Simulation summary

Ta2HfC2Si (I4mm), on the lattice of Ta2NbC2Si
functional: r2SCAN+SOC
calculated energy gap: 0.00 eV

CaAuB (P-6m2), on the lattice of CaIrB
functional: hybrid DFT (HSE06)
DOS within ~0.2 eV of E_F: 0.465 states/eV per atom

MgMoRuIr (F-43m)
functional: DFT (PBEsol)
atomic volume: 14.5 Å3/atom

MoSi2-type Ti2Zn
functional: hybrid DFT (HSE06)
remark: without LO-TO splitting
ω_max(Γ): 304 cm⁻¹

cubic KTaO3, +1.2% uniaxial strain along [001]
functional: vdW-DF-C09
total energy per atom referenced to zero strain: 2.363 meV atom⁻¹
axial stress under uniaxial loading (tensile positive): 4.905 GPa

Ag2ZnGeTe4 (I-4), +3.6% shear strain between [100] and [001]
functional: DFT (PBEsol)
softest optical mode frequency at q = 0 (negative if unstable): 28.18 cm⁻¹

CdPbC4N4S4 (C2)
functional: DFT (r2SCAN)
remark: doubtful: it relaxed to a cell whose proportions differ from the given one's by over 8%
softest optical mode frequency at q = 0 (negative if unstable): 40.12 cm⁻¹

FrAgF5 (C2/m), +2% biaxial strain in the (010) plane
functional: DFT (r2SCAN)
length of lattice vector a: 11.45 Å
lattice constant b: 4.201 Å
cell parameter along the c axis: 7.171 Å
ρ: 5.247 g cm⁻³
average nearest-neighbor distance: 2.138 Å
min. F–1NN distance: 1.910 Å